amorphous InGaZnO$_4$, In atom (with a share of the trapped electrons; neighbours O at 2.07, 2.19, 2.33 and 2.43 Å; nearest metal In at 2.92 Å; 2.65 Å from the defect) at interstitial H (charge -1; as a hydroxyl; nearest metals Zn at 2.4 Å, Ga at 2.6 Å, In at 2.6 Å, In at 2.9 Å and Zn at 3.2 Å) | r²SCAN ΔSCF (remark: not checked against measurements; a learned potential made the glass; it may ionize in a larger cell; metals trap two of the electrons, and in HSE06 such forms are almost never as stable as charge +1; includes a lasting rearrangement of the glass; without the cell's charged background, about 0.2 eV higher per unit of positive charge) | core-electron binding energy shift ΔCEBE of In 3d from the In mean in the defect-free film -0.59 eV